* Hg2TeS (space group I-42d): r2SCAN+rVV10 volume 30 Å³ per atom
* Al₄Be₆NaSbO₁₅ (space group R3m): r2SCAN volume 9 Å³ per atom
* CsTlZrTe2Se (space group P21/c): r2SCAN volume 38 Å³ per atom
* WNb₁₁LaO₂₉ (space group Cm): r2SCAN volume 14 Å³ per atom